Q: What does LAK give for NiPt3Si8 in Pm-3m?
A: The volume is 15.4 Å³ per atom.

Q: What does WC give for tetragonal SrMnAlIn2 in P4/mmm (remark: not the ground state; doubtful)?
A: The density of states within about 0.2 eV of the Fermi level is 0.351 states/eV per atom.